Simulation summary

| crystal | symmetry | system | measured | method | remark | computed band gap E_g [eV] |
|---|---|---|---|---|---|---|
| AlGaIn2As4 | Pmm2 | -2.4% biaxial strain in the (100) plane, other dimensions held | - | HSE06 | - | 1.36 |
| Al6PAs3Sb2 | Pmm2 | -1.2% uniaxial strain along [010] | - | HSE06@PBE | - | 1.38 |
| CdHgZn2S4 | Cm | -3% biaxial strain in the (100) plane | - | HSE06@PBE | - | 1.80 |
| Ba2STe | R-3m | +1.5% biaxial strain in the (0001) plane | - | revTPSS | - | 1.75 |
| β-Si3N4 | P63/m | +2.25% biaxial strain in the (11-20) plane | unstrained Si3N4 (amorphous): band gap = 5.0 eV (298 K) | PBE0@PBE | - | 6.03 |
| In3ScO6 | R3 | - | - | PBEsol | - | 2.11 |
| Cd2SSe | Pmn21 | - | - | PBE0 | - | 2.42 |
| Mg3S2Se | I-4m2 | - | - | HSE06+D3(BJ) | - | 4.02 |
| Ta2ZrSi6 | C222 | -1.6% biaxial strain in the (010) plane | - | LAK | - | 0.00 |
| Hf2Ba2O5S | I4/mmm | -2.25% uniaxial strain along [110], other dimensions held | - | PBE | - | 2.06 |
| alpha-Sr3P2O8 | R-3m | - | - | PBE0@PBE | - | 8.30 |
| CdSO4 | Cmcm | - | - | HSE06@PBE | - | 5.19 |
| Ag2Na2Cl3Br | Pmm2 | +1.6% biaxial strain in the (001) plane | - | PBE0@PBE | - | 4.39 |
| BeK4P2 | R-3m | - | - | HSE06@PBE | - | 1.90 |
| Mn2FeCo | Pmm2 | -1% uniaxial strain along [001] | - | PBE | doubtful | 0.00 |
| PbCl2 | - | nanosheet | - | PBE | - | 3.08 |